Calculated properties

SrAg2S2 in I41/amd
functional: r²SCAN
bulk modulus: 43 GPa

C20H36I2N4NiO2 in P-1
functional: r2SCAN+rVV10
bulk modulus: 12 GPa

SrAu3Bi3 in P63/m
functional: r2SCAN+rVV10
bulk modulus: 56 GPa

InAgMgLa in F-43m
functional: r²SCAN
bulk modulus: 57 GPa